rev-vdW-DF2 gives loss of one F atom from adsorbed AlFI2 to the surface, forming AlI2* and F*, on Al-terminated NiAl(100) a Al-F distance in the transition state (breaking bond) of 2.72 Å, a magnitude of the transition state's imaginary frequency (rigid slab) of 61 cm-1, a net Bader charge on the adsorbate in the transition state of -1.46 e and a zero-point correction to the forward barrier of -0.02 eV.